Simulation summary

rMS-RPBEl predicts that MgY2Rh2 [Immm, No. 71] (P = 1.5 GPa) has an electronic density of states near the Fermi level (within about 0.2 eV) of 0.515 states/eV per atom. optB88-vdW gives Sr2Ga3Al5 [P-4m2] an electronic density of states near the Fermi level (within about 0.2 eV) of 0.236 states/eV per atom. rVV10 predicts that BiGa3Te6 [R3m, No. 160] has an electronic density of states near the Fermi level (within about 0.2 eV) of 0.379 states/eV per atom. PBEsol predicts that ordered Ge0.25Si0.75 [R-3, No. 148] ((0001)-plane biaxial strain: -0.5%) has an electronic density of states near the Fermi level (within about 0.2 eV) of 0.139 states/eV per atom, a strain energy per atom of 0.514 meV/atom and a mean in-plane stress σ∥ (positive = tensile) of -0.898 GPa. r2SCAN gives L12 NbRh3 ((110)-plane biaxial strain: +3%) an electronic density of states near the Fermi level (within about 0.2 eV) of 0.578 states/eV per atom, a mean magnitude of the group velocity on the Fermi surface of 5.114 10⁵ m/s, a strain energy per atom of 43.08 meV/atom and a mean in-plane stress σ∥ (positive = tensile) of 15.07 GPa. LDA gives In2SiO [R-3m, No. 166] (remark: doubtful) an electronic density of states near the Fermi level (within about 0.2 eV) of 0.287 states/eV per atom. HSE06 predicts that Ba2IrO4 [I4/mmm, No. 139] ((110)-plane biaxial strain: +1%) has an electronic density of states near the Fermi level (within about 0.2 eV) of 0.399 states/eV per atom, a strain energy per atom of 1.943 meV/atom and a mean in-plane stress σ∥ (positive = tensile) of 1.995 GPa. rMS-RPBEl predicts that Ir2PtNi [I-4m2, No. 119] (under biaxial strain of +1.5% in the (001) plane, other dimensions fixed) has an electronic density of states near the Fermi level (within about 0.2 eV) of 1.189 states/eV per atom, a mean magnitude of the group velocity on the Fermi surface of 3.321 10⁵ m/s, a strain energy per atom of 13.20 meV/atom and a mean in-plane stress σ∥ (positive = tensile) of 10.00 GPa. HSE06 predicts that Ir3In2Al [P4/mmm, No. 123] ((001)-plane biaxial strain: +3.6%) has an electronic density of states near the Fermi level (within about 0.2 eV) of 0.262 states/eV per atom, a strain energy per atom of 28.88 meV/atom and a mean in-plane stress σ∥ (positive = tensile) of 6.976 GPa. MS0 gives ScP2 [P6/mmm] an electronic density of states near the Fermi level (within about 0.2 eV) of 0.418 states/eV per atom and a mean magnitude of the group velocity on the Fermi surface of 8.881 10⁵ m/s. PBEsol gives Zr2S [P63/mmc, No. 194] an electronic density of states near the Fermi level (within about 0.2 eV) of 0.435 states/eV per atom. PBEsol predicts that Nb4C2PS [P-6m2, No. 187] has an electronic density of states near the Fermi level (within about 0.2 eV) of 0.411 states/eV per atom, a shear modulus (VRH average) of 126.5 GPa, a modulus of elasticity (Hill average) of 320.1 GPa, an elastic stiffness constant C11 of 366.9 GPa, an elastic stiffness constant C12 of 110.8 GPa and an elastic stiffness constant C13 of 184.4 GPa. HSE12s predicts that VMo2CrO6 [R3, No. 146] (P = 6 GPa) has an electronic density of states near the Fermi level (within about 0.2 eV) of 0.317 states/eV per atom. r²SCAN+SOC gives WIr5 [Cmmm, No. 65] an electronic density of states near the Fermi level (within about 0.2 eV) of 0.612 states/eV per atom. r2SCAN predicts that ordered Ba0.5Sr0.5FeN3 [Fm-3m, No. 225] has an electronic density of states near the Fermi level (within about 0.2 eV) of 0.387 states/eV per atom, a spin polarisation in the vicinity of the Fermi level of -53.34 % and a largest local magnetic moment (spin contribution) of 2.467 μ_B. optB86b-vdW predicts that NaO3 (sodium ozonide) [P21, No. 4] has an electronic density of states near the Fermi level (within about 0.2 eV) of 1.145 states/eV per atom. r2SCAN gives SnPbGe2 [Pmc21, No. 26] an electronic density of states near the Fermi level (within about 0.2 eV) of 0.065 states/eV per atom. HSE06 predicts that CuAl3 [Pmmn] has an electronic density of states near the Fermi level (within about 0.2 eV) of 0.265 states/eV per atom. r²SCAN+SOC gives Ag5Li [Pmmm, No. 47] (same cell size and shape as Ag5Cu) an electronic density of states near the Fermi level (within about 0.2 eV) of 0.252 states/eV per atom. PBEsol gives HfRhPtAu [Pmmm, No. 47] an electronic density of states near the Fermi level (within about 0.2 eV) of 0.087 states/eV per atom, a shear modulus (VRH average) of 109.5 GPa, a modulus of elasticity (Hill average) of 283.7 GPa, a Poisson's ratio (Hill) of 0.296, a longitudinal wave velocity of the polycrystalline aggregate of 4.634 km s⁻¹ and a polycrystalline transverse sound velocity of 2.495 km s⁻¹. r2SCAN gives Ta2BeCo3 [R-3m, No. 166] an electronic density of states near the Fermi level (within about 0.2 eV) of 0.845 states/eV per atom. PBEsol gives Zr2CrAu [Fm-3m, No. 225] (same cell size and shape as Zr2MoAu) an electronic density of states near the Fermi level (within about 0.2 eV) of 1.054 states/eV per atom, a mean magnitude of the group velocity on the Fermi surface of 2.775 10⁵ m/s and a largest local magnetic moment (spin contribution) of 0.000 μ_B. TASK predicts that Hf4RhIn [P4/mmm] (+2.4% biaxial strain in the (001) plane) has an electronic density of states near the Fermi level (within about 0.2 eV) of 0.506 states/eV per atom. PBEsol gives Hf3Au2 [I4/mmm, No. 139] an electronic density of states near the Fermi level (within about 0.2 eV) of 1.034 states/eV per atom, a shear modulus (VRH average) of 58.68 GPa, a modulus of elasticity (Hill average) of 154.1 GPa, an elastic stiffness constant C11 of 183.1 GPa, an elastic stiffness constant C12 of 112.6 GPa and an elastic stiffness constant C13 of 118.0 GPa.